Computed values

At the binary-encounter-Bethe (BEB) theory on G0W0 levels//ωB97X-D3(BJ) level, gaseous SiF2(NMe2) (name: (dimethylamido)difluorosilicon) (remark: not checked against measurements) shows an electron energy E_max at peak ionization cross section of 85 eV.